DFT results

* 3C-SiC, Pt on the C site, N_defect = 1E+20 cm-3, zero defect charge: r2SCAN + T-matrix and Boltzmann transport (remark: this method missed its lab check) mode-averaged phonon-defect scattering rate at 2 THz with only the interatomic force constants (IFCs) perturbed 0.13 ns⁻¹, mode-averaged phonon-defect scattering rate at 3 THz with only the interatomic force constants (IFCs) perturbed 0.78 ns⁻¹, mode-averaged phonon-defect scattering rate at 4 THz with only the interatomic force constants (IFCs) perturbed 3.3 ns⁻¹, mode-averaged phonon-defect scattering rate at 6 THz with only the interatomic force constants (IFCs) perturbed 47 ns⁻¹, mode-averaged phonon-defect scattering rate at 8 THz with only the interatomic force constants (IFCs) perturbed 160 ns⁻¹, mode-averaged phonon-defect scattering rate at 12 THz with only the interatomic force constants (IFCs) perturbed 98 ns⁻¹